Calculated properties

NiCo2Fe2 in C2/m; PBE; shortest center-to-vertex distance in the Ni coordination polyhedron 2.484 Å; maximum distance from Ni to its first-shell neighbors 2.511 Å
ordered Sn0.5Ge0.5O2 in Cmmm, +2% biaxial strain parallel to (001), zero out-of-plane strain; LDA; theoretical minimum vertical band gap 0.831 eV
Pd5Eu2Ge4 in Cmce; PBE+U; maximum local spin moment 6.740 Bohr magnetons
InAuRb2Br6 in Fm-3m; PET-OMAD-S (machine-learned potential); wavenumber of the lowest-lying optical phonon at the Brillouin zone centre (negative if imaginary) -25.11 cm-1
ordered Hf0.5Zr0.5GeO4 in P2; r2SCAN0; theoretical E_g 6.3 eV
disodium disilicate (Na2Si2O5) in Ccc2, +1% biaxial strain parallel to (001), zero out-of-plane strain; MACE-MPA-0 (machine-learned potential); strain energy 1.452 meV atom⁻¹; mean in-plane stress σ_∥ (positive = tensile) 1.587 GPa
NbNaN2 in R-3m, under biaxial strain of +2% in the (0001) plane; PET-MAD-S 1.6 (machine-learned potential); volume 12 A^3/atom
Ti6VSiC4 in P-6m2; r2SCAN; unit-cell parameter a 3.047 Å; lattice parameter c 18.38 Å; mass per unit volume 4.656 g cm⁻³; nearest-neighbor distance averaged over all atoms 2.222 Å
NbPO5 in P4/nmm; PBE; directional harmonic mean hole mass ⟨1/m_h*⟩⁻¹ 2.132 m0
HgZnSe2 in R3m, +0.8% biaxial strain in the (11-20) plane; PBE; unit-cell parameter a 4.246 Å; lattice parameter c 21.07 Å; mass per unit volume 6.470 g cm⁻³; nearest-neighbor distance averaged over all atoms 2.547 Å; shortest center-to-vertex distance in the Hg coordination polyhedron 2.679 Å; maximum distance from Hg to its first-shell neighbors 2.690 Å
β-dimolybdenum nitride, under biaxial strain of +1.2% in the (001) plane; PBEsol; relative change in the (001) interplanar spacing -1.249 %
Ti4HfCN4 in Imm2; PET-MAD-S 1.6 (machine-learned potential) (remark: without LO-TO splitting); ω_max(Γ) 598 cm-1